Calculated properties

PBEsol run on CsHgBrI2 [P2_1/m, #11], (110) slab, 10.2 Å slab finished: ionization energy = 6.29 eV
r2SCAN-L run on Ta3WMo4 [P4/mmm] finished: average DOS within approximately ±0.4 eV of the Fermi level = 0.593 states/eV per atom
r2SCAN run on Pt3Au2Cu4 [C2/m, #12], (001) slab, 15.6 Å slab finished: specific surface energy = 2.06 J/m^2
LDA run on Co5Pd3 [I4/mmm, #139] finished: average DOS within approximately ±0.4 eV of the Fermi level = 1.224 states/eV per atom, spin polarisation of the electronic states near the Fermi level = -64.13 %, largest on-site spin moment = 1.755 μB
r2SCAN+rVV10 run on TaRhNiZn [I-4m2, #119] finished: V/N = 13.5 Å^3/atom
PBEsol run on Zn3GaAlN4 [Cc], neutral Ga vacancy, 36-atom cell, from the pure elements (remark: doubtful) finished: formation energy = 6.31 eV
HSE06 run on RaMnSbF [P4/nmm], (101) surface, 8.2 Å film (remark: not the ground state; doubtful) finished: work function Φ = 1.65 eV
r2SCAN run on Zr2TiS6, neutral S vacancy (next to 1 Ti and 2 Zr) in a sheet, supercell of 27 atoms finished: work function Φ = 5.31 eV